Computed values

rev-vdW-DF2 run on ZrCl4 adsorbed on the clean Ag(111) surface, non-dissociative adsorption, θ = 0.87 nm⁻² finished: length of the shortest adsorbate-to-surface Zr-Ag bond = 2.87 angstrom